NbW2AlN4 (P3m1), (11-20) surface, 7.5 Å film by r²SCAN => average nearest-neighbor distance 1.939 angstrom, geometric slab thickness excluding atomic radii 6.964 angstrom, shortest interatomic distance 1.809 angstrom